Within r2SCAN meta-GGA, Ca2TaWN5 (space group Cmc21) (at 300 K) is found to have a 3rd-order/2nd-order force ratio in percent for thermal displacements with classical statistics of 15, a four-phonon share of heat-carrying phonon scattering in per cent of 6 and a percentage of lattice thermal conductivity from wave-like tunnelling of 9.
Within r2SCAN meta-GGA, orthorhombic Mg3CdO4 (space group Cmmm, orthorhombic) is found to have a r.m.s. amplitude of vibration of magnesium parallel to the a axis at 298 K of 0.071 Å, a square root of the b-axis mean-square displacement of Mg at 298 K of 0.071 Å, a root-mean-square displacement of magnesium along the c axis at 298 K of 0.071 Å, a r.m.s. amplitude of vibration of cadmium parallel to the a axis at 298 K of 0.062 Å, a square root of the b-axis mean-square displacement of Cd at 298 K of 0.062 Å and a root-mean-square displacement of cadmium along the c axis at 298 K of 0.064 Å.
orthorhombic Ba5TaN4F2 (space group Amm2, orthorhombic) was studied in r2SCAN meta-GGA (remark: has imaginary modes; without LO-TO splitting), where its highest Γ-point phonon frequency equals 778 cm^-1.
orthorhombic Cs2S3 (space group Cmc2_1, orthorhombic) was studied in r2SCAN and r2SCAN+rVV10 (remark: signs depend on the cell's orientation), where its electronic contribution to the electro-optic coefficient r33 equals -9.26 pm/V, its electronic contribution to the electro-optic coefficient r51 equals -5.14 pm/V, its electronic contribution to the electro-optic coefficient r13 equals -4.26 pm/V, its electronic contribution to the electro-optic coefficient r42 equals -1.30 pm/V and its electronic contribution to the electro-optic coefficient r23 equals -1.34 pm/V.